Calculated properties

| Formula | Case | Functional | Remark | Result |
|---|---|---|---|---|
| InGaZnO$_{4}$ with an amorphous structure | O atom (bonded to 3 In; 2.66 Å from the defect) at an O vacancy holding one H (charge +1; as H on metal; the missing O was bonded to 3 In and 1 Ga; nearest metals Ga at 1.9 Å, In at 2.2 Å, In at 2.4 Å, In at 2.6 Å and Ga at 3.6 Å) | r²SCAN | such values missed their lab check; a learned potential made the glass | C_Q (e²qQ/h) of ¹⁷O 5.07 MHz; quadrupolar asymmetry 0.44 |
| a-In–Ga–Zn–O with cation ratio In:Ga:Zn = 2:1:1 | O atom (bonded to 2 In and 1 Ga; 3.26 Å from the defect) at an O vacancy holding one H (charge +1; as H on metal; the missing O was bonded to 3 In and 1 Zn; nearest metals Zn at 1.9 Å, In at 2.1 Å, In at 2.5 Å, In at 2.6 Å and Zn at 3.5 Å) | r²SCAN | such values missed their lab check; a learned potential made the glass | C_Q (e²qQ/h) of ¹⁷O 4.89 MHz; quadrupolar asymmetry 0.44 |
| a-In–Ga–Zn–O with cation ratio In:Ga:Zn = 5:1:6 | O atom (bonded to 1 In, 1 Ga and 2 Zn; 2.49 Å from the defect) at interstitial H (charge -1; as H on metal; nearest metals Zn at 1.7 Å, Zn at 1.8 Å, In at 2.6 Å, In at 2.9 Å and Ga at 3.0 Å) | HSE06 on r2SCAN geometries | such values missed their lab check; a learned potential made the glass; usually not the lowest form at this charge | C_Q (e²qQ/h) of ¹⁷O -2.72 MHz |
| a-In-Zn-O (cation ratio In:Zn = 1:3) | O atom (bonded to 1 In and 3 Zn; 3.46 Å from the defect) at interstitial H (charge -1; as a hydroxyl; nearest metals Zn at 2.0 Å, Zn at 2.2 Å, Zn at 2.6 Å, In at 2.6 Å and Zn at 2.7 Å) | r²SCAN | such values missed their lab check; a learned potential made the glass; it may ionize in a larger cell; metals trap two of the electrons, and in HSE06 such forms are almost never as stable as charge +1 | C_Q (e²qQ/h) of ¹⁷O 2.38 MHz; quadrupolar asymmetry 0.47 |